* Ti2AlC (P63/mmc), Ar trapped at a vacancy of Ti: PBEsol on rescaled r²SCAN geometries (remark: not checked against measurements; the lone vacancy reconstructs, with one Al atom moved from its own site to a site of Ti) log10 of the vacancies per host atom needed to trap half of the Ar (100 °C) -52.2, log10 of the vacancies per host atom needed to trap half of the Ar (400 °C) -29.4, log10 of the vacancies per host atom needed to trap half of the Ar (800 °C) -18.8
* Ti2N (dititanium nitride) (P42/mnm, no. 136), Ar bound to the Ti vacancy: PBEsol on rescaled r²SCAN geometries (remark: not checked against measurements) log10 of the vacancies per host atom needed to trap half of the Ar (100 °C) -49.5, log10 of the vacancies per host atom needed to trap half of the Ar (400 °C) -27.6, log10 of the vacancies per host atom needed to trap half of the Ar (800 °C) -17.4